According to SG4, Ga3Al2As3P2 in Cm (+2.25% shear strain between [001] and [010]) has an E(ε) − E(0) of 1.907 meV atom⁻¹ and a shear stress of 1.258 GPa. At the DFT (r2SCAN) level, SnSi6C in Pm, #6 (-0.75% equibiaxial strain in (100)) shows an E(ε) − E(0) of 1.597 meV atom⁻¹ and a mean in-plane stress (negative in compression) of -1.856 GPa. According to DFT (PBEsol), Cs2ScAlTe4 in C2, #5 (+1% equibiaxial strain in (001)) has an E(ε) − E(0) of 0.575 meV atom⁻¹ and a mean in-plane stress (negative in compression) of 0.218 GPa. At the DFT (r2SCAN) level, ordered Sn0.1Ge0.3Si0.6 in Imm2, #44 (+1.5% equibiaxial strain in (100)) shows an E(ε) − E(0) of 5.787 meV atom⁻¹ and a mean in-plane stress (negative in compression) of 2.735 GPa. According to BEEF-vdW, double perovskite Sr2AlTaO6 in Fm-3m (+1.2% uniaxial strain along [001]) has an E(ε) − E(0) of 1.055 meV atom⁻¹ and a stress along the uniaxial loading direction (positive for tension) of 2.432 GPa. At the DFT (PBEsol) level, In2Si2O7 in C2/m (-1% uniaxial strain along [001]) shows an E(ε) − E(0) of 0.537 meV atom⁻¹ and a stress along the uniaxial loading direction (positive for tension) of -1.419 GPa. According to DFT (r2SCAN), Al4N3P in Pm, #6 (-1.5% equibiaxial strain in (001)) has an E(ε) − E(0) of 5.483 meV atom⁻¹ and a mean in-plane stress (negative in compression) of -4.752 GPa. According to MACE-MPA-0+D3(BJ) (machine-learned potential), K2CuIrH6 in P-3m1 (+1% biaxial strain in the (0001) plane, other dimensions held) has an E(ε) − E(0) of 0.535 meV atom⁻¹ and a mean in-plane stress (negative in compression) of 0.626 GPa. At the r²SCAN+rVV10 level, In4SnO8 in C2/m, #12 (-2.4% [001] uniaxial strain) shows an E(ε) − E(0) of 2.601 meV atom⁻¹ and a stress along the uniaxial loading direction (positive for tension) of -2.393 GPa. According to DFT (PBEsol), ScInZnSe3 in Cmcm, #63 (+2% equibiaxial strain in (010)) has an E(ε) − E(0) of 4.898 meV atom⁻¹ and a mean in-plane stress (negative in compression) of 1.632 GPa. At the DFT (PBEsol) level, ordered Ga0.75Al0.25P in P-4m2, #115 (+0.75% equibiaxial strain in (001)) shows an E(ε) − E(0) of 0.825 meV atom⁻¹ and a mean in-plane stress (negative in compression) of 1.007 GPa. At the rMS-RPBEl level, TeO3 in R-3c (-0.8% biaxial strain in the (10-10) plane) shows an E(ε) − E(0) of 1.529 meV atom⁻¹ and a mean in-plane stress (negative in compression) of -2.113 GPa.